Task: estimate the r2SCAN result for tetragonal NbPd$_2$Al$_3$ (P4/mmm, no. 123).
Answer: theoretical electronic band gap 0.0 eV

Task: estimate the SCAN result for monoclinic Sc$_2$AlGaN$_4$ (C2/m, no. 12).
Answer: theoretical electronic band gap 1.6 eV